Compound, Space group, System, Method, Remark, "E(q = -1, Req of q = -2) − E(q = -1, Req of q = -1) [eV]", "Huang–Rhys factor in charge state -1, starting from the geometry of charge state -2", "Effective mode energy in charge state -1, one-dimensional -1/-2 configuration coordinate [meV]", "E(q = -2, Req of q = -1) − E(q = -2, Req of q = -2) [eV]", "Huang–Rhys factor in charge state -2, starting from the geometry of charge state -1", "Effective mode energy in charge state -2, one-dimensional -1/-2 configuration coordinate [meV]"
monoclinic HfO2, P21/c, "C on O's site, on the O site with 4 Hf neighbours at a mean 2.20 Å, net spin 1 μB at charge -1 and 0 μB at charge -2", HSE06 hybrid DFT, one charge is never the lowest (negative U); such values missed their lab check, 0.96, 26, 30, 0.98, 25, 32